DFT results

The neutral Vac_Zr defect (site 2 of 3) in Zr5S8 in R-3m, #166 (26-atom supercell, Zr-rich conditions) was studied in SG4 (remark: doubtful: it includes the strain energy of another functional's geometry), where its defect formation energy equals 3.0 eV.
Within PET-OMat-S (machine-learned potential), Al3YN4 in Pm-3m, #221 is found to have an energy of formation of -1.0 eV per atom.
Within r²SCAN0, Zr substituting for Fe in rhombohedral BiFeO3 in R3c (1 in 8) is found to have a calculated gap between filled and empty levels of 1.833 eV, a net spin moment of the cell of 4 μB and a largest spin moment on one atom of 4.174 μB.
Within HSE06, the Pd2BaGe(11-20) surface in R-3m, #166 (8.7 Å thick film) (remark: doubtful: it includes the strain energy of another functional's geometry) is found to have a surface energy of 0.8 J/m².
La2Ca4As3O2 in I4/mmm, #139 was studied in SevenNet-0 (machine-learned potential), where its bulk modulus equals 59 GPa.
the RhFeBaP2(100) surface in I-4m2, #119 (3.8 Å thick film) was studied in r2SCAN, where its density of states within about 0.2 eV of the Fermi level equals 0.595 states/eV per atom and its largest spin moment on one atom equals 2.523 μB.
Within r2SCAN, the (110) surface of Ba2AuP in Fm-3m (16.5 Å film) is found to have a surface energy of 0.5 J/m².
the Al3CrLa2(10-10) surface in P63/mmc, #194 (9.9 Å thick film) was studied in PBEsol, where its surface energy equals 1.1 J/m².